Computed values

vdW-DF-C09 predicts that Ti2CoAl3 (Cmmm) has a total magnetic moment per atom of 0.00 μB/atom.